Computed values

The Ru_Ge defect in rutile germanium(IV) oxide [P4_2/mnm, #136] was studied in r²SCAN with HSE06 band edges (remark: less sure for a partly filled d or f shell; the host's gap may be too narrow), where its (2+/1+) CTL above the VBM equals 0.40 eV, its (2+/1+) CTL below the CBM equals 3.36 eV, its (1+/0) CTL above the VBM equals 1.28 eV, its (1+/0) CTL below the CBM equals 2.47 eV, its (0/1−) CTL above the VBM equals 3.24 eV and its (0/1−) CTL below the CBM equals 0.52 eV.
Within RPBE on r²SCAN geometries, interstitial P in amorphous Ta75Si25 (inserted into the largest voids, then relaxed, average over sites) (remark: not checked against measurements; a learned potential made the glass) is found to have a heat of solution relative to bulk P of -0.97 eV.